Calculated properties

| Formula | System | Method | Remark | Mode-averaged phonon-defect scattering rate at ν = 2 THz [ns⁻¹] | Mode-averaged phonon-defect scattering rate at ν = 3 THz [ns⁻¹] | Mode-averaged phonon-defect scattering rate at ν = 4 THz [ns⁻¹] | Mode-averaged phonon-defect scattering rate at ν = 6 THz [ns⁻¹] | Mode-averaged phonon-defect scattering rate at ν = 8 THz [ns⁻¹] | Mode-averaged phonon-defect scattering rate at ν = 12 THz [ns⁻¹] |
|---|---|---|---|---|---|---|---|---|---|
| 4H-SiC | Fe dopant on a Si site (FeSi), 4H polytype, hexagonal (h) Si site, charge -1, 5 unpaired electrons, no free-carrier scattering, 1e20 defects/cm³ | HSE06 (partly with r2SCAN force constants) + T-matrix and Boltzmann transport | the same calculation in r2SCAN missed its lab check on dopants that give free carriers; the defect's scattering is probably a little low; leaves out scattering by the defect's spin or reorientation | 0.16 | 1.0 | 5.2 | 190 | 110 | 76 |